Calculations on KFe₂Se₃ in Cmcm with r²SCAN yield a theoretical density of 4.12 g/cc, a ΔE vs. competing phases of -25 meV/atom and a cohesive energy per atom of 3.74 eV atom⁻¹. Calculations on Rb2VI2Br4 in Fmmm with r²SCAN+rVV10 yield a heat of formation of -1.33 eV atom⁻¹. With HSE06, we obtain for KNaPdH₂ in P4/nmm a total magnetic moment per atom of 0.00 μB/atom. With r²SCAN, we obtain for NaBeAs in P4/nmm a theoretical band gap of 1.79 eV. Calculations on YScO₃ in R3c with r²SCAN yield a V/N of 12.8 Å³ per atom. With r²SCAN+U+rVV10, we obtain for CrBr₂ in I4₁/a a maximum altermagnetic splitting ΔE_max of 0.16 eV, an average altermagnetic (AM) splitting of opposite-spin bands of 0.041 eV and an energy by which the lowest altermagnetic ordering is favored over its best non-AM competitor of 0.5 meV per magnetic atom. With PBE, we obtain for BaLu₂S₂I₄ in C2/m a total magnetic moment per atom of 0.00 μB/atom. With HSE06, we obtain for LiBaAs in P63/mmc a heat of formation of -1.13 eV atom⁻¹. With r²SCAN, we obtain for LiVOF4 in P-1 a theoretical density of 3.05 g/cc, a ΔE vs. competing phases of 82 meV/atom and a cohesive energy per atom of 4.72 eV atom⁻¹. With r²SCAN, we obtain for AgHgO₂ in P2₁/c a V/N of 15.2 Å³ per atom. Calculations on SrScCl₅ in P2₁2₁2₁ with r²SCAN yield a heat of formation of -2.58 eV atom⁻¹. With r²SCAN+rVV10, we obtain for Na2HgSnSe4 in I-42m a theoretical band gap of 0.99 eV.